- interstitial Fe in a-SiN:H with 20 at.% H, charge state q = -1, lowest-energy site per supercell, averaged over supercells: r2SCAN (remark: this method missed its lab check; the glass is a bond-switching model) d_min(Fe–X), X = any neighbouring atom 1.66 Å
- Zr (zirconium) (P6_3/mmc), Fe on Zr's site at the prismatic ⟨a⟩ edge dislocation, 1/3⟨11-20⟩(1-100) slip system, line direction ξ = [0001], 1 defect per 10.2 Å of line length: PBEsol Fe nearest-neighbour distance at the dislocation core 2.51 Å, Löwdin atomic charge of Fe at the dislocation core 0.27 e, distance r from the core center, most stable site 2.3 Å, ΔV/V (Voronoi) of its most favorable site in the clean core -4.0 %
- ZnSe (zinc selenide) (F-43m), Fe on Zn's site at the perfect screw dislocation, b = 1/2⟨110⟩, ξ ∥ ⟨110⟩, lowest-energy core among those found, 16.0 Å of line per defect: r2SCAN d_NN(Fe), bulk, q = 0 2.46 Å, Löwdin atomic charge on Fe in the bulk (q = 0) 1.00 e, m_Hirshfeld(Fe) in the bulk, q = 0 3.48 Bohr magnetons, relaxation volume in the bulk, charge state 0 0.8 Å³